Calculated properties

compound; symmetry; system; functional; result
Nb₂AlC MAX phase; P6₃/mmc, No. 194; ε_[0001] = +2.4%, uniaxial; PBE; "electronic DOS in a window of about ±0.2 eV centered on the Fermi energy 0.411 states/eV per atom; strain energy 5.689 meV/atom; applied uniaxial stress (σ > 0 for tension) 5.378 GPa"
ScAu₂; I4/mmm, No. 139; -; PBEsol; "electronic DOS in a window of about ±0.2 eV centered on the Fermi energy 0.354 states/eV per atom; mean Fermi velocity ⟨v_F⟩ 5.749 10⁵ m/s; Hill shear modulus 54.07 GPa; modulus of elasticity (Hill average) 143.7 GPa; stiffness matrix element C11 168.2 GPa; stiffness matrix element C12 131.6 GPa"
Au; Fm3̄m, No. 225; at a pressure of 12 GPa; r²SCAN; "electronic DOS in a window of about ±0.2 eV centered on the Fermi energy 0.260 states/eV per atom; mean Fermi velocity ⟨v_F⟩ 14.55 10⁵ m/s"
NbSiC2; P3m1; -; optB88-vdW; "electronic DOS in a window of about ±0.2 eV centered on the Fermi energy 0.635 states/eV per atom; mean Fermi velocity ⟨v_F⟩ 2.754 10⁵ m/s"
face-centered cubic Pt; -; ε_[110] = -1.6%, uniaxial; PW91; "electronic DOS in a window of about ±0.2 eV centered on the Fermi energy 1.885 states/eV per atom; mean Fermi velocity ⟨v_F⟩ 4.034 10⁵ m/s; strain energy 2.048 meV/atom; applied uniaxial stress (σ > 0 for tension) -3.152 GPa"
Ni₂Ga₃; P3̄m1, No. 164; (0001) biaxial strain, ε = +1%; PBE; electronic DOS in a window of about ±0.2 eV centered on the Fermi energy 0.290 states/eV per atom
MAX-phase Ti₂AlN; -; -; PBE; electronic DOS in a window of about ±0.2 eV centered on the Fermi energy 0.476 states/eV per atom
antiperovskite Lu₃InN; Pm3̄m, No. 221; -; LDA; electronic DOS in a window of about ±0.2 eV centered on the Fermi energy 0.348 states/eV per atom